DFT results

Task: estimate the DFT-HSE06 result for the Ce_Mo defect in 2H-moly disulfide (P63/mmc, No. 194) (each chemical potential set to the energy per atom of the pure element) (remark: not converged with the cell's size; a lower state may be missing; a hybrid suits this metal reservoir poorly; not checked against measurements).
Answer: energy of formation for net charge 0 with the electron chemical potential at the VBM 0.59 eV

Task: estimate the DFT-r2SCAN result for an O atom (bonded to 1 In, 1 Ga and 1 Zn; 3.64 Å from the defect) at interstitial H (charge +1; as a hydroxyl; nearest metals Ga at 2.4 Å, Ga at 2.6 Å, In at 2.6 Å, Ga at 2.8 Å and Ga at 2.9 Å) in amorphous In-Ga-Zn oxide (In:Ga:Zn = 1:4:1) (remark: such values missed their lab check; a learned potential made the glass; includes a lasting rearrangement of the glass).
Answer: ¹⁷O quadrupole coupling constant (C_Q) 3.83 MHz and quadrupolar asymmetry 0.64

Task: estimate the rev-vdW-DF2 result for RuO(EtCp) adsorbed on Ru(10-15).
Answer: Ru-C bond length of the adsorbed species 2.38 Å and Ru-O bond length of the adsorbed species 2.01 Å

Task: estimate the RPBE//r²SCAN+rVV10 result for the etch step *YF2 + *O + HF(g) + H2O(g) → *YF2-F + *O-H + H2O(g) (HF splitting its H-F bond over YF2 and O, with H2O as the proton's relay) on fluorinated bixbyite Y2O3(111), with 3.1 bridging F per nm² (1.94 nm² slab cell) (remark: not checked against measurements).
Answer: coadsorption energy of the two molecules before reaction (negative = bound) -1.17 eV, energy of reaction between the separated reactants and the separated products -1.13 eV, E_rxn at the best site found, isolated reactants to isolated products -1.12 eV, energy of reaction from the isolated reactants to the adsorbed products, without desorption -1.71 eV and E_des of the gaseous product 0.58 eV

Q: What does transition-state theory on HSE06-D3(BJ)//r²SCAN+rVV10 give for the etch step (*O)2SiF(OH) + HCl(g) → (*O)SiClF(OH) + *OH (HCl breaking the Si-O back bond) on amorphous SiO2 with an OH coverage of 4.1 nm⁻² (site with one Si atom initially bonded to one F (1.59 Å) and three O (1.59, 1.61, 1.63 Å), 1.45 nm² surface cell) (remark: r2SCAN+rVV10 missed its lab check on barriers; one patch of a glass that a learned potential made; one site of one small amorphous model; the reference surface relaxed to a lower form; the surface is metastable, as it has a lower form)?
A: The log10 of the rate of passing over the activation barrier in s⁻¹ per available site, gas reactant at 1 Torr, 25 °C is -14.5, the log10 of the rate of passing over the activation barrier in s⁻¹ per available site, gas reactant at 1 Torr, 250 °C is -7.4, the log10 of the rate of passing over the activation barrier in s⁻¹ per available site, gas reactant at 1 Torr, 600 °C is -3.5, the log10 of the rate constant (s⁻¹) from the adsorbed state at 25 °C is -12.1, the log10 of the rate constant (s⁻¹) from the adsorbed state at 250 °C is -1.7 and the log10 of the rate constant (s⁻¹) from the adsorbed state at 600 °C is 3.8.

Q: What does DFT-HSE06 give for nitrogen substituting for oxygen in amorphous indium gallium zinc oxide (In:Ga:Zn = 1:2:1) (O site, pre-defect bonds 1.82/1.87 Å to Ga and 2.08 Å to In, E_F = E_C, vs. ½N2 and ½O2) (remark: a learned potential made the glass; not checked against measurements, and a related check on crystals missed; one site in one model)?
A: The formation energy of the defect in the +1 charge state is 6.22 eV and the formation energy of the defect in the -1 charge state is 3.96 eV.

Task: estimate the LAK on r²SCAN geometries result for an In atom (bonded to 5 O; 3.33 Å from the defect) at interstitial H (charge -1; as a hydroxyl; nearest metals In at 2.6 Å, In at 2.7 Å, In at 2.9 Å, Ga at 3.1 Å and In at 3.3 Å) in low-density a-InGaZnO4 (ρ = 5.53 g/cm³) (remark: such values missed their lab check, which had only other elements; a learned potential made the glass; metals trap two of the electrons, and in HSE06 such forms are almost never as stable as charge +1).
Answer: C_Q (e²qQ/h) of ¹¹⁵In -190 MHz

Q: What does DFT-r2SCAN give for Lu-substituted wurtzite AlN (33.3% cation-site substitution) (cell and ions relaxed to zero stress, single Al32Lu16N48 SQS cell)?
A: The piezoelectrically stiffened longitudinal sound velocity along the c axis is 6.63 km/s.

Task: estimate the DFT-r2SCAN result for an In atom (bonded to 6 O; 3.96 Å from the defect) at an O vacancy (charge 0; the missing O was bonded to 3 In and 1 Zn; nearest metals In at 1.9 Å, In at 2.0 Å, In at 2.4 Å, Zn at 2.7 Å and Ga at 3.6 Å) in amorphous In-Ga-Zn oxide (In:Ga:Zn = 4:1:1) (remark: such values missed their lab check, which had only other elements; a learned potential made the glass; it may ionize in a larger cell).
Answer: C_Q (e²qQ/h) of ¹¹⁵In -201 MHz and quadrupolar asymmetry 0.17

Task: estimate the RPBE//r²SCAN+rVV10 result for the reaction InCH3(g) → InCH3* (adsorption of a growth species) on clean GaP(001)-2×4 with mixed dimers (A_cell = 2.36 nm²) (remark: not checked against measurements; a bond of the slab itself opens).
Answer: adsorption energy (negative if bound) -0.92 eV

Q: What does r²SCAN+rVV10 give for ferroelectric orthorhombic (Pca2_1) HfO2 with 1.56% uncompensated oxygen vacancies (per O site) (pseudomorphic to the polar phase's (111) plane biaxially strained by 0%, adopting its own minimum-energy orientation, Hf32O63 cell)?
A: The mean Bader charge on Hf atoms is 2.69 e and the mean Bader charge on O atoms is -1.37 e.

Q: What does PBEsol ΔSCF on HSE06 geometries give for an Al atom (bonded to 5 O at 1.75 to 1.96 Å; 5.5 Å into the amorphous Al2O3 from the interface) in a stack of Al2O3 on gallium-terminated (001) GaAs (remark: atoms' shifts narrowly missed their lab check; one small model of the interface; the frozen core made Al's shifts 12% off in test molecules)?
A: The Al 2p BE shift (reference: mean peak position inside the amorphous Al2O3 film) is -0.50 eV, the initial-state component of the aluminum 2p chemical shift from the mean peak position inside the amorphous Al2O3 is -0.43 eV and the screening contribution to the Al 2p binding energy shift relative to the average in the amorphous Al2O3 interior is -0.07 eV.

Task: estimate the PW6B95-D3(BJ)//ωB97X-D3(BJ) result for the homogeneous gas reaction in which TaF5 and AlCl3 swap ligands to yield TaClF4 and AlCl2F (remark: not checked against measurements).
Answer: 298 K reaction enthalpy 4.5 kJ/mol

Q: What does ωB97X-D3(BJ) give for gaseous InMeBr⁻ (singlet, anion of: bromo(methyl)indium)?
A: The R_In–C is 2.263 Å, the R_In–Br is 2.722 Å and the Br–In–C interatomic angle is 92 °.

Task: estimate the PBE0-D3(BJ)/SMD//B3LYP-D4 with no outer waters result for the ligand exchange [Ce(C2H4NO2)(H2O)7]²⁺ + C2H4NO2⁻ ⇄ [Ce(C2H4NO2)2(H2O)5]⁺ + 2 H2O in aqueous medium (ligand, in any protonation state: glycinate) (remark: the same calculation in ωB97M-V/SMD missed its lab check; the method's mean absolute error on like measurements is 8.8 log units).
Answer: log stability constant (log₁₀ K) at 25 °C 9.4

Task: estimate the rev-vdW-DF2//r²SCAN+rVV10 result for the etch step *Hf + *OH + HBr(g) → *Hf-Br + H2O(g) (HBr turning OH into H2O; once the site has reacted with 1 HBr) on m-HfO2(-111), clean surface (1.31 nm² slab cell) (remark: not checked against measurements; other bonds change too).
Answer: energy of reaction between the separated reactants and the separated products -0.11 eV and E_des of the gaseous product 0.61 eV

Task: estimate the r²SCAN+rVV10 result for GeH4 on the hydroxylated (0001) face of alpha-phase Al2O3 bearing 15.3 bridging OH nm⁻² (associative (non-dissociative) adsorption at 0.73 nm⁻²).
Answer: smallest interatomic distance between non-bonded adsorbate Ge and surface O atoms 3.10 Å and maximum change in Ge–H bond length upon adsorption 0.009 Å

Task: estimate the r²SCAN-D4//ωB97X-D3(BJ) result for the H2O⁺ + AlH + 2e⁻ fragmentation channel of gas-phase AlH(OH2) under electron impact (remark: not checked against measurements; a structure keeps a stray imaginary mode).
Answer: thermochemical threshold E_th(0 K) 12.79 eV

Task: estimate the r²SCAN+rVV10 result for monoclinic HfO2 (P21/c) with uncompensated O vacancies on 6.25% of O sites (relaxed lattice, Hf32O60 simulation cell) (remark: not checked against measurements).
Answer: shortest lattice parameter of the pseudocubic cell 5.077 Å, intermediate pseudocubic lattice constant 5.188 Å and longest cell edge in the pseudocubic setting 5.217 Å

Q: What does ωB97M-V/SMD//B3LYP-D4 give for the second intermediate in the aqueous oxidation of the Si-Si bond of SiH2(OH)-SiH2OH (a cluster model of silicon) by H2O2 (3 further explicit waters, etchant at 1 mol/L, multistep oxidation; at this point: adduct)?
A: The Wiberg bond order between the central Si and the leaving Si is 0.93, the IAO partial charge of the central Si is 0.76 e and the leaving Si atom charge (IAO) is 0.82 e.

Task: estimate the harmonic transition-state theory on r²SCAN+rVV10//rev-vdW-DF2 result for dissociation of adsorbed CH2NH into CHNH* and H* on Al-terminated Al3Ta(110) (remark: the same calculation in rev-vdW-DF2 missed its lab check on barriers; a lower minimum than the products' lies just after the saddle).
Answer: common logarithm of the rate constant of the back reaction in s⁻¹ per site, at 300 °C and unit coverages 9.5

Q: What does transition-state theory on r²SCAN+rVV10 give for the reaction Ru(tmm)(CO)3 → Ru(tmm)(CO)2* + CO* (Ru(tmm)(CO)3 = tricarbonyl(trimethylenemethane)ruthenium) at a full inhibitor layer of aniline (bound by aniline → C6H6N* + H*; 2.7 per nm²), less one molecule per cell, on bare NiSi(010), in the setting Pnma, whose b is the shortest axis (1.13 nm² cell, gas at 10 Pa) (remark: not checked against measurements; from a constrained structure, not a true saddle; other bonds change too; the slab has a lower form; the top may be a constrained point on the way into the layer; with estimated vibrations)?
A: The Arrhenius parameter E_a for the rate constant from the adsorbed state at 250 °C is 0.80 eV, the log₁₀ of the Arrhenius prefactor for the surface reaction starting from the adsorbed state, in s⁻¹, at 250 °C is 11.3, the log10 of the first-order rate constant for reaction of the adsorbed species, in s⁻¹, at 250 °C is 3.6, the common logarithm of the rate coefficient for the reverse process (per second) at 250 °C is -1.6 and the log10 of the one-way (forward) rate per site in s⁻¹ at 250 °C, with no reverse reaction is -2.5.

Q: What does DFT-r2SCAN give for an In atom (bonded to 4 O and 1 H; to 5 O without the defect; 1.99 Å from the defect) at interstitial H (charge -1; as H on metal; nearest metals In at 1.9 Å, In at 2.0 Å, In at 2.7 Å, Zn at 2.9 Å and In at 3.2 Å) in amorphous multicomponent oxide with In, Ga and Zn cations in a mole ratio of 3:1:1 (remark: not checked against measurements; a learned potential made the glass; usually not the lowest form at this charge; includes a lasting rearrangement of the glass; without the cell's charged background, about 0.2 eV higher per unit of positive charge; with the core hole its sign may differ)?
A: The initial-state chemical shift of the In 1s binding energy from its mean in the defect-free film is 0.00 eV and the initial-state In 1s core-level binding energy shift relative to the same atom in the defect-free structure is -0.12 eV.

Task: estimate the DFT-r2SCAN result for an In atom (bonded to 6 O at 2.07 to 2.61 Å) in amorphous multicomponent oxide with In, Ga and Zn cations in a mole ratio of 2:2:1 (quenched structure 8, no defects) (remark: such values missed their lab check, which had only other elements; a learned potential made the glass).
Answer: C_Q (e²qQ/h) of ¹¹⁵In -143 MHz and quadrupolar asymmetry 0.69